Simulation summary

Formula	Space group	Case	Theory	Result
orthorhombic CrTiO4	Pmn2_1	element: Li	r2SCAN+U	mean voltage of filling it with Li 3.91 V; capacity on filling it with Li 80 mAh/g
orthorhombic ZnNi2Co2O8	Imm2	element: Li	r2SCAN+U	mean binding energy of Li in the voids 4.50 eV per atom; mean voltage on filling with Li 4.50 V; swelling on filling with Li 2.3 %; energy above rivals once filled with Li 8 meV per atom; mean voltage of filling it with Li 4.50 V